First-principles data

Task: estimate the r2SCAN+rVV10 result for monoclinic Sn2K2O3 [C2/m].
Answer: shear modulus 21 GPa and modulus of elasticity 52 GPa

Task: estimate the r2SCAN result for orthorhombic Zr9S [Fddd].
Answer: shear modulus 25 GPa and modulus of elasticity 70 GPa

Q: What does r2SCAN give for Cu4Ge3O8 [R-3m]?
A: The shear modulus is 70 GPa and the modulus of elasticity is 184 GPa.

Q: What does r2SCAN give for Na3Au5S4 [Ccce]?
A: The shear modulus is 9 GPa and the modulus of elasticity is 26 GPa.

Task: estimate the r2SCAN result for FeRu3Si4 [R-3m].
Answer: shear modulus 106 GPa and modulus of elasticity 281 GPa

Task: estimate the r2SCAN result for rhombohedral IrMnMg2O6 [R3].
Answer: shear modulus 90 GPa and modulus of elasticity 235 GPa

Task: estimate the r2SCAN result for triclinic Zr4O5N2 [P1].
Answer: shear modulus 80 GPa and modulus of elasticity 213 GPa

Task: estimate the r2SCAN+D4 result for tetragonal HfAlTe [P4/nmm].
Answer: shear modulus 50 GPa and modulus of elasticity 128 GPa

Q: What does r2SCAN+U give for orthorhombic V2SrO4 [C2221]?
A: The shear modulus is 98 GPa and the modulus of elasticity is 247 GPa.

Task: estimate the r2SCAN result for orthorhombic NbTaHg2O6 [Ima2].
Answer: shear modulus 32 GPa and modulus of elasticity 88 GPa

Task: estimate the r2SCAN result for monoclinic TiAlLaBa3O8 [Pc].
Answer: shear modulus 39 GPa and modulus of elasticity 102 GPa

Q: What does PBEsol give for orthorhombic CePbTeO6 [Pna21]?
A: The shear modulus is 39 GPa and the modulus of elasticity is 101 GPa.